fluorinated bixbyite In2O3(111), with 3.4 F per nm², ligand transfer F* + Hacac → acac* + HF, which hands acac to a top In atom (originally bonded to 3 O and 3 F), 1.78 nm² cell by r²SCAN+rVV10 (remark: the ligand ends on another atom) -> O-In distance in the product between the atoms that were meant to bond 3.85 Å